Simulation summary

Compound, Space group, System, Theory, Remark, Result
N DB with two Al back bonds and one Ga back bond near the Si3N4/Al0.25Ga0.75N interfaces on the polar faces, -, "0.8 Å into the Al0.25Ga0.75N from interface 2, the N face, (000-1), of Al0.25Ga0.75N against Si3N4, total charge 0, reaction: N-H + H′2 → N-H′ + HH′", HISS, "one path at one site in one model; an end point may not be fully relaxed; more than one step, with one saddle converged; not checked against measurements", forward activation energy 1.12 eV
the reaction cyclo[CH(CH2CH3)CH2CH2CH2CH2]* → cyclo[C(CH2CH3)CH2CH2CH2CH2]* + H* on Ru/Si-terminated CsCl-type RuSi(110), -, -, harmonic transition-state theory on RPBE//rev-vdW-DF2, -, "log10 of the site-normalized backward rate constant in s⁻¹ at unit coverages, 300 °C 5.8; log10 of the probability of reaction per surface impingement from the gas at 300 °C -23.7"
supported Rh6 cluster on low-cristobalite SiO2(101) covered with OSiMe3 at 2.4 groups/nm² and OH at 2.4 groups/nm², -, "most stable structure located, not reacted with the substrate", HSE06+D3(BJ)//r²SCAN+rVV10, the same calculation in r2SCAN+rVV10 missed its lab check; may include a change of the surface itself; an atom lies within the surface, "per-atom atomization energy of the supported cluster, to free atoms and the bare surface 2.69 eV"
"interstitial Ba atom in amorphous hydrogenated silicon nitride, a-SiN:H, containing 20 at.% H", -, "q = 0 e, averaged over the simulation cells", r²SCAN, the glass is a bond-switching model, Bader charge of Ba at the start of migration 1.56 e; total spin magnetic moment at the initial NEB endpoint 0 μB; nearest-neighbour distance of Ba in the initial state of migration 2.52 Å; glass strain energy at the initial minimum of the migration path 4.91 eV
short-circuited W(110)/Hf0.5Zr0.5O2(001)/W(110) capacitor with a polar Pca2_1 film, -, "abrupt-interface single-domain slab with 8 cation planes, ordered cation arrangement, film lattice imposed in plane on bcc W, zero of polarization at cubic fluorite, 1/2 N inserted at the top interface per topmost cation, P toward the bottom electrode", PBEsol with a finer k-mesh on r²SCAN+rVV10 geometries, the same calculation in HSE06 missed its lab check, n-type Schottky barrier with polarisation pointing away from the interface 1.54 eV; electron Schottky barrier height with polarization pointing toward the interface 1.64 eV; hole barrier height for polarization directed away from the interface 2.52 eV; depth of the valence-band maximum below the electrode Fermi level (P toward the interface) 2.41 eV
orthorhombic titanium silicide TiSi2, Fddd, "He bound to the Si vacancy, He in 1-fold Ti coordination", r²SCAN, -, smallest ħω of the three localized He modes in a rigid host lattice 47 meV; intermediate ħω of the three localized He modes in a rigid host lattice 58 meV; energy of the highest of the three local vibrational modes of He in a frozen host lattice 65 meV
"peroxide O-O dimer (self-trapped holes, defect charge +2) in amorphous In-Zn-O (1:1 In:Zn)", -, "sites at the valence band top, averaged", HSE06 (relaxed in HSE06), "a learned potential made the glass; not checked against measurements, and a related check on crystals missed; the sites that gave a value needn't be typical", (1+/2+) defect level below the bottom of the conduction band 0.70 eV; (1+/2+) defect level above the top of the valence band 1.34 eV
amorphous In-Ga-Zn-O (In:Ga:Zn = 1:2:1), -, "O atom (bonded to 1 In, 1 Ga and 1 Zn; 3.91 Å from the defect) at an O vacancy holding one H (charge -1; as H on metal; the missing O was bonded to 1 In and 2 Ga; nearest metals In at 1.6 Å, Ga at 1.7 Å, Ga at 2.0 Å, Zn at 3.4 Å and In at 3.8 Å)", r²SCAN, "such values missed their lab check; a learned potential made the glass; metals trap two of the electrons, and in HSE06 such forms are almost never as stable as charge +1", NQCC C_Q for ¹⁷O 3.86 MHz; electric-field-gradient (EFG) asymmetry η 0.66
the aqueous equilibrium [Al(C2H5O7P2)(H2O)4] ⇌ [Al(C2H5O7P2)(OH)(H2O)3]⁻ + H⁺, -, "ligand, in any protonation state: 1-hydroxyethane-1,1-diphosphonate", ωB97M-V/C-PCM//B3LYP-D4 with no outer waters and a literature proton hydration energy, the same calculation in ωB97M-V/SMD missed its lab check, pK_a at 25 °C 3.0
SiHBr2 on the Sc/Si-terminated ScSi(010) surface (c < a < b setting), -, -, optB88-vdW//rev-vdW-DF2, "the same calculation in rev-vdW-DF2 missed its lab check; the program warned about an electronic state; an adsorbate has partly split; some starts fell apart, so it may be short-lived", "reaction energy to form it from the gases HBr, SiH4 and H2 -3.80 eV"
bare monoclinic HfO2(-111), -, "C atom (in C4H10N; bonded to 3 H and C; one of 3 alike) of reacted SiH2(NHtBu)2 (split into C4H12NSi (on Hf and O) and C4H10N (on Hf)), coverage 0.76 per nm²", r²SCAN on r²SCAN+rVV10 geometries, other products may be lower, "net Bader charge of the carbon atom in the ground state 0.00 e; Bader charge on core-ionised C, counting the hole's positive charge -1.10 e; Bader electrons gained by the adsorbate upon core-hole creation (overestimates the charge transfer) 0.17; spread of initial-state C 1s binding-energy shifts over like sites (maximum minus minimum) 0.08 eV"
β-Si3N4(0001) with NH2 and NH coverages of 6.0 and 6.0 nm⁻², -, "band of the antisymmetric Si-N stretch of NH bonded to two Si (mixed with the bend of NH bonded to two Si; one mode per cell) at the reacting site after the step N-H* + Hf(NMe2)4 → N-Hf(NMe2)3* + HNMe2, simulation cell of 1.5 nm²", rev-vdW-DF2, the product may have lower forms, mean bond distance of the stretching bonds 1.716 Å
hexagonal Ru, P6_3/mmc, H substituting for Ru in an off-center position, RPBE + defect scattering theory, -, "average residual resistivity per at.% over crystal directions, dilute limit 7.14 μΩ cm per at.%"
a-In-Ga-O (cation ratio In:Ga = 2:1), -, "In atom (neighbours O at 2.06, 2.12, 2.16, 2.19 and 2.20 Å; nearest metal Ga at 2.90 Å; 4.35 Å from the defect) at an O vacancy (charge +1; the missing O was bonded to 2 In and 1 Ga; nearest metals Ga at 1.8 Å, In at 2.2 Å, In at 2.6 Å, In at 3.2 Å and In at 3.4 Å)", r²SCAN, a learned potential made the glass; it may ionize in a larger cell; this form is never the stable one in HSE06, N_s↑ − N_s↓ in the atom's PAW sphere 0.005 electrons; p-orbital spin population in the atom's PAW sphere 0.002 electrons; d-projected spin population within the atomic PAW sphere 0.000 electrons
"vacancy-compensated Y-doped Pca2₁ HfO2, Y on 6.25% of cation sites and vacancies on 1.56% of O sites", -, "(001) film with ε_xx = ε_yy = -1% in the film plane, one quasirandom Hf30Y2O63 supercell, monodomain, index 1 for the long axis, index 3 for the polarization direction relative to fluorite", GGA-PBEsol, not checked against measurements, elastic tensor component C11 405 GPa; elastic tensor component C22 387 GPa; elastic tensor component C33 394 GPa; elastic tensor component C23 137 GPa; elastic tensor component C13 131 GPa; elastic tensor component C12 173 GPa
monoclinic indium gallium zinc oxide InGaZnO4, P2/m, "Li–F defect pair (Li(Zn)–F(O)), Ga and Zn ordered in rows, charge +1, spin 1/2, on the O site with 3 In and 1 Zn at a mean 2.12 Å, about Cs symmetry, nucleus: Zn with 4 O at 1.93 to 1.98 Å, 2.53 Å from the atom with the most spin", r²SCAN on HSE06 geometries, -, zinc-67 nuclear quadrupole coupling constant (NQCC) -7.61 MHz; net spin within the atom's Voronoi cell 0.027 electrons
gas-phase adduct of Ru(C6H6) with CH3OH preceding oxidative addition to form RuH(C6H6)(CH3O), -, 2S+1 = 3, r²SCAN-D4//ωB97X-D3(BJ) (ωB97X-V for some structures), not checked against measurements, 298 K enthalpy referenced to the isolated reactants -72.6 kJ mol⁻¹
amorphous Al2O3 with 7.2 OH per nm², -, "reaction C2H5S* + H2 → EtSH + H* at a full inhibitor layer of ethanethiol (bound by EtSH + OH* → C2H5S* + H2O; 4.5 per nm²), 1.11 nm² cell", optB88-vdW//r²SCAN+rVV10, r2SCAN+rVV10 missed its lab check on layers' densities and losses; one patch of a glass that a learned potential made; the slab has a lower form, "final-state energy with products adsorbed, relative to reactants at infinite separation 0.60 eV; overall energy change of reaction from isolated reactants to isolated products 1.45 eV; byproduct desorption energy, E_des 0.84 eV"
gaseous TeEt2, -, name: diethyltellurium, ωB97M-V without VV10//ωB97X-D3(BJ), not checked against measurements, orientationally averaged static electronic polarizability 14.0 Å3
the reaction Mo(CH2CHCH2)2* → Mo(CH2CHCH2)* + CH2CHCH2* on Mo(110), -, -, harmonic transition-state theory on RPBE//rev-vdW-DF2, -, "log10 of the forward rate constant in s⁻¹ at 200 °C 3.9; log10 of the forward rate constant in s⁻¹ at 300 °C 5.6; log10 of the forward rate constant in s⁻¹ at 400 °C 6.7; log10 of the site-normalized backward rate constant in s⁻¹ at unit coverages, 300 °C 7.2"
cubic Ir, Fm-3m, "free-standing (111) nanofilm (thickness 1.11 nm), 5 layers of atoms, upper face decorated with ordered nitrogen adatoms at an areal density of 7.8 nm⁻²", RPBE on rescaled r²SCAN geometries, this method missed its lab check on elements' work functions, mean work function φ (upper and lower surfaces) 5.69 eV
aqueous cleavage of the Si-O bond of SiF3-OSi(CH3)3 (a cluster model of a silylated oxide or low-k film) by HF with H3O⁺, -, "with 3 extra water molecules treated explicitly, 1 mol L⁻¹ preassembled etchant, via an associative pathway", r²SCAN-D4/SMD//B3LYP-D4, this method missed its lab check; the change with temperature is unreliable, log10(k_Eyring/s⁻¹) per bond at 80 °C with 1 mol/L pre-associated etchant 3.1
gas-phase reaction BCl2(NEtMe) → BCl2(NHMe) + C2H4, -, -, transition-state theory on ωB97M-V//PBE0-D3(BJ), not checked against measurements, lg(k∞/s⁻¹) at T = 200 °C -24.3; lg(k∞/s⁻¹) at T = 300 °C -17.6; lg(k∞/s⁻¹) at T = 400 °C -12.9
gaseous SnMe(OH)2, -, name: dihydroxo(methyl)tin, binary-encounter-Bethe (BEB) theory on Hartree-Fock orbitals with an ωB97M-V threshold, not checked against measurements, σ_max (total electron-impact ionization) 9.98 Å²; peak position of the electron-impact ionization cross section 78 eV
gas-phase reaction ZrCp2(OEt)2 → ZrCp2(OEt) + OEt, -, -, a collision-limit estimate on r²SCAN-D4//PBE0-D3(BJ), not checked against measurements, upper bound on log10(k∞/s⁻¹) at 200 °C -20.3; upper bound on log10(k∞/s⁻¹) at 300 °C -13.1; upper bound on log10(k∞/s⁻¹) at 400 °C -8.0
"H/Si(110) surface, H-covered everywhere but the reaction site", -, "reaction Ge2H6(g) → GeH3* + GeH3* (dissociative adsorption) at two bonded surface atoms (bare Si and bare Si), surface supercell of 1.25 nm²", transition-state theory on HSE06-D3(BJ)//r²SCAN+rVV10, r2SCAN+rVV10 missed its lab check on barriers, "log10 of the rate in s⁻¹ per unoccupied site for gas-phase reactant at 1 Torr crossing the barrier at 400 °C 3.2; log10 of the rate in s⁻¹ per unoccupied site for gas-phase reactant at 1 Torr crossing the barrier at 600 °C 2.9; log10 of the rate in s⁻¹ per unoccupied site for gas-phase reactant at 1 Torr crossing the barrier at 800 °C 2.7; log10 of the rate in s⁻¹ per unoccupied site for gas-phase reactant at 1 Torr crossing the barrier at 1000 °C 2.7; log10 k (s⁻¹) for barrier crossing from the adsorbed state, 400 °C 9.6; log10 k (s⁻¹) for barrier crossing from the adsorbed state, 600 °C 10.4"
"hydrogenated amorphous silicon, with 10% H (modelled as H12Si108)", -, "one H2 molecule, at one cell's bottleneck, in a ring of 15 Si atoms, centred 1.4 Å from the nearest atom of the undisturbed glass, closest contact H to H 1.62 Å, at the transition state", r²SCAN+rVV10, "a learned potential made the glass; for the intact gas, which may also react with the glass", molecular Bader charge -0.05 e; guest molecule bond length 0.744 Å; maximum displacement magnitude among the glass matrix atoms 0.61 Å; strain energy E_strain of the host glass 0.35 eV
aqueous acid attack by H3O⁺ on cluster-modeled SiO2 (Si(OH)F2-OSiH3) with hydrolytic Si-O bond rupture, -, "plus 3 explicit H2O, etchant conc. 1 M, proceeding associatively", ωB97M-V/SMD//B3LYP-D4, "this method missed its lab check; probably too high, as the hydronium must stay beside the bond", electronic energy change from the isolated reactants to intermediate 3 (adduct) -8.0 kJ mol⁻¹; electronic energy of the fourth transition state relative to the separated reactants (Si-O breaks and H transfer) 2.5 kJ/mol; electronic energy change from the isolated reactants to the product complex -13.8 kJ mol⁻¹
WHBr4···SiH3SiH2Br product complex formed by gas-phase ligand exchange between WBr5 and Si2H6, -, 2S+1 = 2, PBE0-D3(BJ)//ωB97X-D3(BJ), not checked against measurements; strong spin-orbit coupling is left out, 298 K enthalpy referenced to the isolated reactants -34.5 kJ mol⁻¹
"initially bare Pt(111), after adsorbing 1.2 I per nm²", -, "reaction I(g) → I(surface), 0.80 nm² cell", r²SCAN+rVV10, this method missed its lab check; r2SCAN+rVV10's magnetism here may be an artefact, "cumulative average reaction energy up to this coverage, starting from zero -3.12 eV"
gas-phase reaction SiCl3(CH2CH2CH3) + SiH(OSiH3)3 → SiHCl2(CH2CH2CH3) + SiCl(OSiH3)3, -, second reactant: a molecular model of a hydride; surface modeled: silica, transition-state theory with Eckart tunneling on r²SCAN-D4//ωB97X-D3(BJ), not checked against measurements, log₁₀ of the second-order rate constant (cm³ molecule⁻¹ s⁻¹) in the infinite-pressure limit at 100 °C -39.6; log₁₀ of the second-order rate constant (cm³ molecule⁻¹ s⁻¹) in the infinite-pressure limit at 200 °C -34.7; log₁₀ of the second-order rate constant (cm³ molecule⁻¹ s⁻¹) in the infinite-pressure limit at 300 °C -31.5; log₁₀ of the second-order rate constant (cm³ molecule⁻¹ s⁻¹) in the infinite-pressure limit at 400 °C -29.2
SiCl2(CH3)2 adsorbed on Cu(111), -, -, rev-vdW-DF2, this method missed its lab check on binding energies, free energy of adsorption with harmonic vibrational contributions at 200 °C and 10 Pa 0.77 eV; free energy of adsorption with harmonic vibrational contributions at 300 °C and 10 Pa 1.01 eV; free energy of adsorption with harmonic vibrational contributions at 400 °C and 10 Pa 1.24 eV